Calculated properties

1. ordered BaGe0.5Si0.5P2 (space group Fddd): DFT (r2SCAN) theoretical band gap 0.90 eV
2. Na2CdOF2 (space group P4/nmm): r2SCAN+rVV10 theoretical band gap 1.05 eV